Calculations on the (11-20) surface of Ti3VCN3 (R3m) (7.4 Å film) with vdW-DF-C09 (remark: doubtful: it includes the strain energy of another functional's geometry) yield a γ_surf of 3.46 J/m².

With LDA, we obtain for the (110) surface plane of GaFeMn2 (Fm-3m, no. 225) (d_slab = 8.2 Å) a net magnetic moment μ of 1.98 μB per atom.

Calculations on a freestanding sheet of Mn2CdBr6 (C2/m, no. 12) (thickness of 2 layers) with r²SCAN+rVV10 yield a net magnetic moment μ of 1.11 μB per atom.

With r²SCAN, we obtain for Hf substituting for Ta in Ba3MgTa2O9 (P-3m1) (1 in 6) a total magnetic moment per cell of 1 μ_B and a largest on-site spin moment of 0.129 μ_B.

With optB86b-vdW, we obtain for a Pd_{Ta} center in rock-salt TaC (substituted fraction x = 1/16) (remark: doubtful: it includes the strain energy of another functional's geometry) a ΔE_sub of 4.98 eV.

Calculations on the (100) surface plane of CaSr2Ba3 (Cmmm, no. 65) (d_slab = 16.6 Å) with GGA-PBEsol yield a γ_surf of 0.39 J/m².

Calculations on In5Ag8Ni (Amm2, no. 38) with r²SCAN yield a density of states within about 0.4 eV of the Fermi energy of 0.325 states/eV per atom.

With GGA-PBEsol, we obtain for a Ge_{As} center in LiSeAsS (Cm, no. 8) (substituted fraction x = 1/8) (remark: doubtful: the cell's symmetry or starting geometry may have kept it from a lower structure) a mean distance between the dopant and the closest atom of 2.224 angstrom.

Calculations on a neutral Sb interstitial in In2Ga3AlSb6 (Pm) (24-atom cell) with HSE yield a calculated highest occupied to lowest unoccupied eigenvalue gap of 0.000 eV.

Calculations on a Si_{Sb} center in Au2Sb (P63/mmc, no. 194) (substituted fraction x = 1/8) with r²SCAN yield a density of states within about 0.4 eV of the Fermi energy of 0.362 states/eV per atom.

With SOGGA, we obtain for the (010) surface plane of Al5Rh6Hf (Cmmm, no. 65) (d_slab = 18.9 Å) a density of states within about 0.2 eV of the Fermi energy of 0.448 states/eV per atom.

Calculations on ordered Sc0.2In0.8N (Cm, no. 8) with r²SCAN (remark: doubtful) yield a hole effective mass m_h* harmonically averaged over directions of 0.364 m_e.

With GGA-PBEsol, we obtain for the (100) surface plane of Ni4Co (I4/m, no. 87) (d_slab = 8.2 Å) a density of states within about 0.2 eV of the Fermi energy of 1.435 states/eV per atom, a near-E_F spin polarization of -75.39 % and a largest on-site spin moment of 1.893 μ_B.

Calculations on Ni2CoFe (P-3m1, no. 164) with HSE yield a calculated electronic band gap of 0.00 eV.

Calculations on ordered Mg0.25Hg0.75Se (P-43m, no. 215) with r²SCAN yield a calculated largest E_g near the Fermi energy of 0.282 eV and a calculated highest occupied to lowest unoccupied eigenvalue gap of 0.282 eV.

Calculations on the (110) surface plane of ordered Zr0.5Ti0.5Fe (P4/mmm, no. 123) (d_slab = 8.5 Å) with r²SCAN yield a vacuum work function of 4.21 eV.

With SOGGA, we obtain for the (110) surface plane of Al4RhRu3 (P4/mmm, no. 123) (d_slab = 10.5 Å) a density of states within about 0.2 eV of the Fermi energy of 0.798 states/eV per atom.

Calculations on CrOCl (Pmmn) with HSE yield a net magnetic moment μ of 1.00 μB per atom.

With GGA-PBEsol, we obtain for a (10-11) slab of AlFe3Ge (slab thickness of about 8 Å, indexed in the ordered cell, Al atoms nearest the surface replaced with In) a calculated electronic band gap of 0.00 eV.

With HSE, we obtain for the (11-20) surface plane of ZnCoIr2 (R3m, no. 160) (d_slab = 4.0 Å) a vacuum work function of 4.06 eV.

With MACE-MPA-0+D3(BJ) (machine-learned potential), we obtain for the (0001) surface plane of Ho2O3 (P-3m1, no. 164) (d_slab = 11.5 Å) (remark: not the ground state) a γ_surf of 1.22 J/m².

With r²SCAN0, we obtain for CuAgCs2Br6 (I4/mmm, no. 139) a calculated largest E_g near the Fermi energy of 2.995 eV.

With PET-OMat-S+D3(BJ) (machine-learned potential), we obtain for a neutral Sb_{As} center (site 2 of 3) in In6P2As3Sb (P1, no. 1) (24-atom supercell, referenced to the pure elements) an E_f of 0.44 eV.

With rVV10, we obtain for HfZrVS6 (R3) a ΔE_f of -1.40 eV atom⁻¹.

With G0W0+BSE, we obtain for PbSr7O8 (Fm-3m, no. 225) a refractive index at 589 nm including excitonic effects of 2.146.

Calculations on the (110) surface plane of half-Heusler RuVSb (d_slab = 10.6 Å) with MACE-MPA-0+D3(BJ) (machine-learned potential) yield a γ_surf of 1.90 J/m².

Calculations on TiTaMo4 (Cmmm) with PET-OMat-S (machine-learned potential) (remark: without LO-TO splitting) yield a highest-frequency Γ mode without LO–TO splitting of 261 cm-1.

With r²SCAN, we obtain for chalcopyrite BeSiAs2 (I-42d, no. 122) a bulk modulus B_0 of 84 GPa.

Calculations on the (100) surface plane of SnRuCa (P4/nmm, no. 129) (d_slab = 9.0 Å) with TASK yield a density of states within about 0.2 eV of the Fermi energy of 0.439 states/eV per atom.

Calculations on the (010) surface of HNiOCl (R3m) (9.7 Å film) with PBEsol+U (remark: doubtful: it includes the strain energy of another functional's geometry) yield a γ_surf of 0.41 J/m².

With r²SCAN, we obtain for the (110) surface of Zr3Co2Cu (P4/mmm) (9.0 Å film) a density of states within about 0.2 eV of the Fermi energy of 0.953 states/eV per atom.

Calculations on Sb substituting for S (2-fold site) in a sheet of Sn2S3 (1 in 18) with HSE yield a calculated largest E_g near the Fermi energy of 0.578 eV and a calculated highest occupied to lowest unoccupied eigenvalue gap of 0.000 eV.